First-principles data

At the transition-state theory on optB88-vdW//r²SCAN+rVV10 (no better than guessing on published processes) level, the initial uptake of MoCl5 with no inhibitor on bare W(110) versus amorphous Si3N4 with 4.3 NH2 and 4.3 NH per nm² (precursor at 10 Pa) (remark: r2SCAN+rVV10 missed its lab check on sticking probabilities; first steps on ideal surfaces, not a film's selectivity; one patch of a glass that a learned potential made; the slab has a lower form; this approach missed its lab check on selectivity; uptake on Si3N4 may be too high; uptake on W(110) may be too high) shows a decadic logarithm of the uptake rate ratio r(W(110))/r(Si₃N₄) at 250 °C of 0.0, a decadic logarithm of the uptake rate ratio r(W(110))/r(Si₃N₄) at 400 °C of 0.0 and a decadic logarithm of the uptake rate ratio r(W(110))/r(Si₃N₄) at 550 °C of 0.4.